Calculated properties

crystal, symmetry, system, theory, result
monoclinic Zn2GaSbN4, Pc, -, r2SCAN+rVV10, theoretical density 6.36 g/cm^3; energy above the convex hull of competing phases -1 meV atom⁻¹; atomisation energy per atom 3.77 eV/atom
orthorhombic ThOsAl2, Cmcm, non-spin-polarized, r2SCAN, theoretical density 9.96 g/cm^3; atomisation energy per atom 5.84 eV/atom; electronic density of states at the Fermi level N(EF) 0.542 per eV per atom
tetragonal W13InAs2, P4/mmm, -, r2SCAN, theoretical density 16.44 g/cm^3; energy above the convex hull of competing phases 93 meV atom⁻¹; atomisation energy per atom 6.96 eV/atom; electronic density of states at the Fermi level N(EF) 0.47 per eV per atom
triclinic Ca12Ga8Al3Si12AsN36, P1, -, r2SCAN, theoretical density 3.90 g/cm^3; energy above the convex hull of competing phases 37 meV atom⁻¹; atomisation energy per atom 5.24 eV/atom
tetragonal TaWAu, P4/mmm, -, r2SCAN, theoretical density 18.46 g/cm^3; energy above the convex hull of competing phases 32 meV atom⁻¹; atomisation energy per atom 6.52 eV/atom; electronic density of states at the Fermi level N(EF) 0.43 per eV per atom
tetragonal YPd2Sb, I4/mmm, -, r2SCAN, theoretical density 9.04 g/cm^3; atomisation energy per atom 4.61 eV/atom; electronic density of states at the Fermi level N(EF) 0.239 per eV per atom
Mg4N2S, Pnma, -, r2SCAN+rVV10, theoretical density 2.88 g/cm^3; energy above the convex hull of competing phases 45 meV atom⁻¹; atomisation energy per atom 3.97 eV/atom
hexagonal dibarium ferrite, P63/mmc, -, r2SCAN+U, theoretical density 5.45 g/cm^3; energy above the convex hull of competing phases 40 meV atom⁻¹
Hf2Ni3Pd3, P63/mmc, -, r2SCAN, theoretical density 12.35 g/cm^3; energy above the convex hull of competing phases 72 meV atom⁻¹; atomisation energy per atom 5.49 eV/atom; electronic density of states at the Fermi level N(EF) 0.15 per eV per atom
WCoP, P-62m, -, r2SCAN, theoretical density 12.63 g/cm^3; energy above the convex hull of competing phases 9 meV atom⁻¹; atomisation energy per atom 5.72 eV/atom; electronic density of states at the Fermi level N(EF) 0.59 per eV per atom
PbSnSeS, Cm, -, vdW-DF3-opt2, theoretical density 6.92 g/cm^3; energy above the convex hull of competing phases 25 meV atom⁻¹
triclinic V2SiO5, P-1, -, r2SCAN+U, theoretical density 4.17 g/cm^3; energy above the convex hull of competing phases 14 meV atom⁻¹
orthorhombic La2GeSi3, Imm2, -, r2SCAN, theoretical density 5.38 g/cm^3; energy above the convex hull of competing phases 15 meV atom⁻¹; atomisation energy per atom 5.00 eV/atom; electronic density of states at the Fermi level N(EF) 0.47 per eV per atom
tetragonal Sr2La2CuO2N2, I4/mmm, -, r2SCAN, theoretical density 6.14 g/cm^3; energy above the convex hull of competing phases 75 meV atom⁻¹; atomisation energy per atom 5.33 eV/atom; electronic density of states at the Fermi level N(EF) 0.17 per eV per atom
cubic CuGe2, Fm-3m, -, r2SCAN, theoretical density 6.84 g/cm^3; energy above the convex hull of competing phases 208 meV atom⁻¹; atomisation energy per atom 3.68 eV/atom; electronic density of states at the Fermi level N(EF) 0.36 per eV per atom
monoclinic KFe10GaGe2As2, Pm, -, r2SCAN, theoretical density 6.56 g/cm^3; energy above the convex hull of competing phases 132 meV atom⁻¹; atomisation energy per atom 4.05 eV/atom; electronic density of states at the Fermi level N(EF) 0.52 per eV per atom
orthorhombic CaSc2Te4, Pnma, -, r2SCAN, theoretical density 5.05 g/cm^3; energy above the convex hull of competing phases 30 meV atom⁻¹; atomisation energy per atom 4.30 eV/atom
trigonal CrRu11AlGe11, P3, -, r2SCAN, theoretical density 9.66 g/cm^3; energy above the convex hull of competing phases 51 meV atom⁻¹; atomisation energy per atom 5.24 eV/atom
orthorhombic cesium ferrate, Pnma, -, r2SCAN+U, theoretical density 4.36 g/cm^3
Sc2HfTaRu4, R-3m, -, r2SCAN, theoretical density 10.94 g/cm^3; energy above the convex hull of competing phases -5 meV atom⁻¹; atomisation energy per atom 6.68 eV/atom; electronic density of states at the Fermi level N(EF) 0.26 per eV per atom
rhombohedral Ba5In4Sn4Br2, R-3m, -, r2SCAN+rVV10, theoretical density 5.67 g/cm^3; energy above the convex hull of competing phases 26 meV atom⁻¹; atomisation energy per atom 3.63 eV/atom; electronic density of states at the Fermi level N(EF) 0.08 per eV per atom
trigonal Pt2TiS6, P-3m1, -, r2SCAN+rVV10, theoretical density 6.07 g/cm^3; energy above the convex hull of competing phases 7 meV atom⁻¹; atomisation energy per atom 4.73 eV/atom
orthorhombic Ca4Be3Au2N4, Amm2, -, r2SCAN, theoretical density 5.07 g/cm^3; energy above the convex hull of competing phases 173 meV atom⁻¹; atomisation energy per atom 4.45 eV/atom; electronic density of states at the Fermi level N(EF) 0.20 per eV per atom
orthorhombic CdSe2, Pbca, -, r2SCAN+rVV10, theoretical density 6.06 g/cm^3; energy above the convex hull of competing phases 38 meV atom⁻¹; atomisation energy per atom 2.69 eV/atom